{"compound": "Cl-terminated Si(001)-(2×1) with one subsurface Ge atom directly below the reaction site", "system": "reaction SiH4(g) + Cl* → H* + SiH3Cl(g) (exchange with a surface group; the two bonds swap partners) at a surface Si atom, 2.36 nm² surface cell", "method": "r2SCAN+rVV10", "remark": "not checked against measurements", "activation barrier (from the adsorbed state) [eV]": 1.58, "transition-state energy (relative to the separated reactants) [eV]": 1.45, "reverse barrier (from the adsorbed products) [eV]": 1.37}
{"compound": "Si(111) with one H on each top Si atom", "system": "etch step I(g) → I (on the site's own Ge), with the surface's Ge-I parted (the first reaction of I• near the Ge-Si back bond of (*Si)GeI3), 1.15 nm² surface cell", "method": "HSE06-D3(BJ)//r2SCAN+rVV10 with a ωB97M-V cluster correction", "remark": "r2SCAN+rVV10 missed its lab check on barriers; a barrierless path may exist; another bond may react more easily; its electronic state is in doubt; semilocal DFT tends to lower or remove radicals' barriers", "activation barrier (from the adsorbed state) [eV]": 1.43, "reverse barrier [eV]": 1.46}
{"compound": "amorphous Al2O3 with 7.2 OH/nm²", "system": "reaction CF3C2H4SH → C3H4F3S* + H* (by S-H scission), 1.11 nm² supercell", "method": "r2SCAN+rVV10", "remark": "this method missed its lab check on barriers; a lower path may exist; one patch of a glass that a learned potential made; the slab has a lower form", "activation barrier (from the adsorbed state) [eV]": 0.88, "transition-state energy (relative to the separated reactants) [eV]": -0.11}
{"compound": "amorphous Ta2O5 with 4.7 OH/nm²", "system": "reaction O-H* + Ru(C6H6)(chd) → O-Ru(C6H6)(chd·H)* (Ru(C6H6)(chd) = (benzene)(1,3-cyclohexadiene)ruthenium), 1.27 nm² supercell", "method": "optB88-vdW//r2SCAN+rVV10", "remark": "r2SCAN+rVV10 missed its lab check on barriers; a lower path may exist; one patch of a glass that a learned potential made; the slab has a lower form", "activation barrier (from the adsorbed state) [eV]": 0.60, "transition-state energy (relative to the separated reactants) [eV]": -0.79}
{"compound": "non-crystalline Si3N4 with 4.3 surface NH2 and 4.3 surface NH per square nanometer", "system": "reaction C2H7ClNSi* + H* → C2H8ClNSi at a full inhibitor layer of dichlorodimethylsilane (bound by SiMe2Cl2 + H* → SiC2H6Cl* + HCl; 2.6 per nm²), 1.16 nm² supercell", "method": "ωB97M-V//r2SCAN+rVV10", "remark": "r2SCAN+rVV10 missed its lab check on layers' densities and losses; its edge-sharing tetrahedra may be unusually reactive; one patch of a glass that a learned potential made; the products lie above the transition state; the slab has a lower form", "activation barrier [eV]": 2.58}
{"compound": "clean TiN(100) surface", "system": "reaction MoOCl4 → MoOCl3* + Cl* at a full inhibitor layer of butanethiol (bound by BuSH → C4H9S* + ½ H2; 5.6 per nm²), 1.78 nm² supercell", "method": "r2SCAN+rVV10", "remark": "not checked against measurements; from a constrained structure, not a true saddle; its electronic state is in doubt; the adsorbed precursor is ionized, so this holds only at about one per cell; the inhibitors move aside, over an unknown barrier; the reference layer relaxed to a lower form", "activation barrier (from the adsorbed state) [eV]": 2.36}
{"compound": "bare Mo(110)", "system": "reaction AlEt3 → C6H14Al* + H* (by C-H scission; AlEt3 = triethylaluminium), 1.12 nm² cell", "method": "RPBE//r2SCAN+rVV10", "remark": "r2SCAN+rVV10 missed its lab check on barriers; a lower path may exist", "activation barrier (from the adsorbed state) [eV]": 0.51, "transition-state energy (relative to the separated reactants) [eV]": 0.05}
{"compound": "β-ZrF4 (100) facet", "system": "ligand transfer F* + AlCl3 → Cl* + AlFCl2, which hands Cl to a top Zr atom (originally bonded to 6 F), 1.54 nm² surface cell", "method": "ωB97M-V//r2SCAN+rVV10", "remark": "r2SCAN+rVV10 missed its lab check on barriers; a higher saddle may lie on the way; a lower path may exist", "activation barrier (from the adsorbed state) [eV]": 0.05, "transition-state energy (relative to the separated reactants) [eV]": -1.70, "reverse barrier (from the adsorbed products) [eV]": 0.14, "overall barrier (largest rise from any state to a later one, desorption included) [eV]": 1.89}
{"compound": "methylated amorphous SiO2 (a model of SiOCH), with 2.8 Si-CH3 and 1.4 OH per nm²", "system": "reaction AlH3(NMe3) → AlH3* + NMe3 (AlH3(NMe3) = trihydrido(trimethylamine)aluminium), 1.45 nm² cell", "method": "ωB97M-V//r2SCAN+rVV10", "remark": "r2SCAN+rVV10 missed its lab check on barriers; one patch of a glass that a learned potential made; the saddle may be that of another motion; the slab may have a lower form", "activation barrier (from the adsorbed state) [eV]": 0.84, "transition-state energy (relative to the separated reactants) [eV]": 0.04}
{"compound": "F-covered monoclinic HfO2(-111), 18.3 F atoms/nm²", "system": "ligand transfer F* + NbCl5 → Cl* + NbFCl4, which hands Cl to a top Hf atom (originally bonded to 5 F and 3 O), 1.31 nm² surface cell", "method": "HSE06-D3(BJ)//r2SCAN+rVV10", "remark": "r2SCAN+rVV10 missed its lab check on barriers; a higher saddle may lie on the way; the starting site has a lower form; the surface is metastable, as it has a lower form", "activation barrier (from the adsorbed state) [eV]": 0.73, "transition-state energy (relative to the separated reactants) [eV]": -0.23, "reverse barrier (from the adsorbed products) [eV]": 0.94}
{"compound": "amorphous SiBCN with 8% H (modelled as Si28B24N54C8H10)", "system": "reaction B-C + NH3 → B-NH2 + H-C of one molecule with one B-C bond, at one 1.62 Å bond picked as typical, with the attacked B bonded to 2 N and 1 C, and the leaving C to 3 B and 1 Si at angles of 104°, 113° and 133° to the bond", "method": "r2SCAN+rVV10", "remark": "barely checked against measurements; the glass is a bond-switching model; other bonds change too; this glass's gap and easiest reactions may be those of defects; probably about 0.2 eV too low, to judge by coupled cluster on molecules; includes the molecule's move from another atom, where it may react more easily", "activation barrier (from the molecule's lowest state beside the bond) [eV]": 2.91}
{"compound": "clean tungsten (110) surface", "system": "reaction SiMe(NMe2)3 → C7H20N3Si* + H* (by C-H scission; SiMe(NMe2)3 = tris(dimethylamino)(methyl)silane), 1.13 nm² supercell", "method": "optB88-vdW//r2SCAN+rVV10", "remark": "r2SCAN+rVV10 missed its lab check on barriers; a lower path may exist", "activation barrier (from the adsorbed state) [eV]": 0.46, "transition-state energy (relative to the separated reactants) [eV]": -1.09}
{"compound": "ZnF2(110)", "system": "ligand transfer F* + Al(CH3)3 → CH3* + AlF(CH3)2, which hands CH3 to a top Zn atom (originally bonded to 5 F), 1.65 nm² surface cell", "method": "rev-vdW-DF2//r2SCAN+rVV10", "remark": "r2SCAN+rVV10 missed its lab check on barriers; a lower path may exist; no saddle was found; the barrier may be largely the molecule's release from another site", "activation barrier (from the adsorbed state) [eV]": 1.34}
{"compound": "clean (001) surface of C54-type TiSi2", "system": "reaction Ru(dmpd)2 → C14H21Ru* + H* (by C-H scission; Ru(dmpd)2 = bis(2,4-dimethylpentadienyl)ruthenium), 1.57 nm² supercell", "method": "RPBE//r2SCAN+rVV10", "remark": "r2SCAN+rVV10 missed its lab check on barriers; a higher saddle may lie on the way; crowded by its periodic images; includes a rearrangement of the surface; other bonds change too; the adsorbed molecule has a nearly broken bond; the slab has a lower form", "activation barrier (from the adsorbed state) [eV]": 1.14}
{"compound": "Cu2O(100) with a bridging OH density of 5.6 nm⁻², as a model of the native oxide on Cu", "system": "reaction Hf(NEtMe)4 → Hf(NEtMe)3* + NEtMe* (with further changes of bonds; Hf(NEtMe)4 = tetrakis(ethylmethylamido)hafnium), 1.43 nm² supercell", "method": "rev-vdW-DF2//r2SCAN+rVV10", "remark": "r2SCAN+rVV10 missed its lab check on barriers; a higher saddle may lie on the way; an unconfirmed saddle", "activation barrier (from the adsorbed state) [eV]": 0.50, "transition-state energy (relative to the separated reactants) [eV]": -0.62}
{"compound": "clean ruthenium (0001) surface", "system": "reaction Si(OH)(OtBu)3 → C12H27O4Si* + H* (by O-H scission; Si(OH)(OtBu)3 = tris(tert-butoxy)(hydroxy)silane), 1.01 nm² supercell", "method": "r2SCAN+rVV10", "remark": "this method missed its lab check on barriers; crowded by its periodic images", "activation barrier (from the adsorbed state) [eV]": 0.45, "transition-state energy (relative to the separated reactants) [eV]": -1.32}